Simulation summary

Task: estimate the r2SCAN+rVV10 result for a surface Si atom (bonded to 4 Ni and Si, and to F and W of the adsorbate; 0.2 Å above the adsorbate-free surface's top heavy atom) beside intact adsorbed WF6 on clean NiSi(010) (Pnma setting, b the shortest axis) (coverage 0.89 per nm²) (remark: the thin slab distorts; the surface is metastable, as it has a lower form; partly dissociated, with a bond stretched by over 18%; at best metastable, as a reacted form is lower).
Answer: minimum Si–Ni bond length 2.32 angstrom, maximum Si–Ni bond length 2.49 angstrom, d_Si-Si 2.49 angstrom, d(Si–F_ads) 1.83 angstrom and d(Si–W_ads) 2.61 angstrom